DFT-HSE06 gives monoclinic Ca2MgTeS2 in C2/c, monoclinic (remark: doubtful) an electron band mass of 0.41 mₑ.
r2SCAN+rVV10 gives tetragonal Ba2PbSrO4 in P4/mmm, tetragonal an electron band mass of 0.38 mₑ.
DFT (LDA) gives MgZrIrIn in F-43m an electron band mass of 1.06 mₑ.
DFT-PBEsol predicts that orthorhombic K2NaLiZn2Te4 in C222, orthorhombic has an electron band mass of 0.16 mₑ.
r2SCAN+SOC predicts that LiThNSe in R-3m has an electron band mass of 0.57 mₑ.
WC gives CsBeAs in P63/mmc an electron band mass of 0.28 mₑ.
DFT-r2SCAN predicts that CuIn5S4Se4 in P-42m has an electron band mass of 0.15 mₑ.
optB86b-vdW predicts that orthorhombic Al5PBi2Sb2 in Imm2, orthorhombic has an electron band mass of 0.06 mₑ.
DFT (LDA) gives tetragonal Mg6CdO7 in I4/mmm, tetragonal an electron band mass of 0.41 mₑ.
HISS+SOC predicts that orthorhombic Na2HgSiS2Se2 in Fmm2, orthorhombic has an electron band mass of 0.23 mₑ.
DFT-r2SCAN predicts that rhombohedral InBNP in R3m, rhombohedral (remark: doubtful: the gap is so narrow that the bands may be inverted) has an electron band mass of 0.15 mₑ.
MS-PBEl predicts that rhombohedral In3AlS6 in R3, rhombohedral has an electron band mass of 0.12 mₑ.
DFT-PBEsol predicts that calcite-type magnesium carbonate ((0001)-plane biaxial strain: +1.5%, cell clamped out of plane) has an electron band mass of 1.15 mₑ.
DFT-r2SCAN predicts that monoclinic Mg4CdZnO6 in Pm, monoclinic has an electron band mass of 0.39 mₑ.
DFT-r2SCAN gives tetragonal CsKMg2As2 in P4mm, tetragonal an electron band mass of 0.18 mₑ.
mBJ gives rhombohedral LiCdSeI in R3m, rhombohedral an electron band mass of 0.24 mₑ.
N12 gives tetragonal Ba2AgAsO6 in I4/m, tetragonal an electron band mass of 1.69 mₑ.
DFT-r2SCAN gives orthorhombic BaAl2S2Se2 in Cccm, orthorhombic (remark: doubtful) an electron band mass of 0.67 mₑ.
DFT-HSE06 predicts that monoclinic MgZn3Se4 in Pm, monoclinic has an electron band mass of 0.15 mₑ.
DFT (LDA) gives orthorhombic CsCuSe in Cmcm, orthorhombic an electron band mass of 0.51 mₑ.
AM05 gives Pb2F2ClBr in P4mm an electron band mass of 0.42 mₑ.
optB86b-vdW gives monoclinic B4AsP3 in Cm, monoclinic (remark: doubtful) an electron band mass of 0.35 mₑ.
DFT (LDA) gives cubic LiTiRhSn in F-43m, cubic an electron band mass of 0.87 mₑ.
DFT-PBEsol gives half-Heusler yttrium platinum antimonide an electron band mass of 0.05 mₑ.
optPBE-vdW gives monoclinic HfZrS3Se in Cm, monoclinic (remark: doubtful) an electron band mass of 0.64 mₑ.
rVV10 gives orthorhombic W2S3Te in Imm2, orthorhombic (remark: doubtful: the gap is so narrow that the bands may be inverted) an electron band mass of 0.45 mₑ.
DFT-r2SCAN predicts that trigonal Al6PAs2Sb3 in P3m1, trigonal has an electron band mass of 0.17 mₑ.
DFT-PBEsol gives monoclinic KZrAsO5 in C2/c, monoclinic an electron band mass of 0.58 mₑ.
TASK predicts that Li4BaAs2 in R-3m has an electron band mass of 0.45 mₑ.
DFT-PBEsol predicts that orthorhombic MgCd3Te2S2 in Fmm2, orthorhombic has an electron band mass of 0.11 mₑ.
DFT (LDA) gives rhombohedral Ge9Si in R3m, rhombohedral (remark: doubtful) an electron band mass of 0.11 mₑ.
DFT (LDA) gives SrTiF6 in Fm-3m (remark: doubtful) an electron band mass of 4.40 mₑ.